Simulation summary

compound & space group & case & method & remark & result \\
\hline
the gas-phase dissociative ionization e⁻ + RhCp(N2) → RhCp + N2⁺ + 2 e⁻ & - & - & B2GP-PLYP-D3(BJ)//ωB97X-D3(BJ) & not checked against measurements; a ground state's spin is unsure & thermochemical threshold E_th(0 K) 16.48 eV \\
Al2Sc & Fd-3m & interstitial Al & r2SCAN + dilute-defect thermodynamics & not checked against measurements; a host atom left its site as it relaxed & E_f,eff (low T, stoichiometric composition) 3.89 eV \\
Ti(SiCl3)Cl2 + Cl⁻ channel of DEA to gaseous Ti(SiCl3)Cl3 & - & - & B2GP-PLYP-D3(BJ)//ωB97X-D3(BJ) & not checked against measurements & thermochemical threshold E_th(0 K) 0.41 eV \\
a-SiO2 with an OH site density of 4.1 sites/nm² & - & reaction O-H* + RuCp2 → O-Ru(C5H5)* + CpH (RuCp2 = bis(cyclopentadienyl)ruthenium) at a full inhibitor layer of (dimethylamino)trimethylsilane (bound by SiMe3(NMe2) + H* → SiC3H9* + C2H7N; 2.8 per nm²), 1.45 nm² cell, gas at 10 Pa & transition-state theory on rev-vdW-DF2//r2SCAN+rVV10 & not checked against measurements; one patch of a glass that a learned potential made; the slab has a lower form; with estimated vibrations & Arrhenius parameter E_a for the rate constant from the adsorbed state at 250 °C 3.88 eV; log10(k/s⁻¹) from the adsorbed state at 250 °C -25.8; decadic logarithm of the reverse reaction rate constant, k in s⁻¹, at 250 °C 4.5; lg of the reactive collision probability at the surface at 250 °C -38.9 \\
hexagonal tantalum disilicide (TaSi2) & No. 180 & randomly distributed substitutional Si on Ta sites, 3.2 per 100 lattice sites, or 10% of the Ta sites & PBEsol & many defects may have changed form on relaxing & typical Ta–Ta nearest-neighbor distance 3.21 Å; typical shortest Ta–Si distance for each Ta atom 2.59 Å; typical Si–Si nearest-neighbor distance 2.54 Å \\
a-SrTiO3 & - & reaction Ti-O + H2O → Ti-OH + H-O of one molecule with one Ti-O bond, at one 1.83 Å bond picked as typical, with the attacked Ti bonded to 5 O, and the leaving O to 2 Ti and 2 Sr at angles of 90°, 94° and 129° to the bond & r2SCAN+rVV10 & this method missed its lab check on reaction energies; a learned potential made the glass; other bonds change too; the search is unsure in glasses with a metal; the attacked bond doesn't fully break & reaction energy ΔE referenced to the isolated molecule and the bare glass, negative if favorable -0.23 eV \\
the reaction NH3* → NH2* + H* on Ru(0001) precovered with 1.9 (EtCp) per nm² & - & 1.59 nm² cell & r2SCAN+rVV10//rev-vdW-DF2 & the same calculation in rev-vdW-DF2 missed its lab check on clean surfaces' barriers; the clean surface's cell may differ in width & ΔE_a,app (covered − clean), with gas-phase reference states 0.33 eV \\
clean monoclinic HfO2(-111) & - & ordered monolayer of the phosphonic acid C12H27O3P (R-PO(OH)2 → RPO3H* + H*, R = dodecyl, H* on a surface anion) & r2SCAN+rVV10 on rev-vdW-DF2 geometries & not checked against measurements; a small difference, which magnifies errors; at one density or more, a proton has passed between the heads, so the equation gives their average form; at one density or more, protons moved, so the layer isn't quite the equation's product & ΔE_rxn per additional molecule for a coverage change from 2.29 to 4.58 nm⁻² (exothermic if negative) -2.8 eV \\